Simulation summary

In$_{4}$AlGa$_{3}$P$_{6}$As$_{2}$ (#6), (001)-plane biaxial strain: -1.6%; SevenNet-l3i5 (machine-learned potential); volume per atom 24 Å³ per atom
cesium rubidium iodide Cs$_{2}$RbI$_{3}$ (#139), +3% [001] uniaxial strain; WC; theoretical minimum direct band gap 3.861 eV
TaWGe$_{2}$Si$_{2}$ (#8); rSCAN; density of states at the Fermi energy 0.234 states/eV per atom
K$_{2}$SnGeO$_{4}$ (#5); DFT-PBEsol; harmonic average of the effective mass of holes over crystal directions 4.763 m_e